DFT results

- H_i at the Σ5 (310)[001] STGB of CsCl-type RuAl, preferred interstitial site, areal solute density 1/0.84 nm⁻²: r2SCAN (remark: not checked against measurements) ΔE_seg (bulk interstitial reference in RuAl, negative = segregation favored) -0.46 eV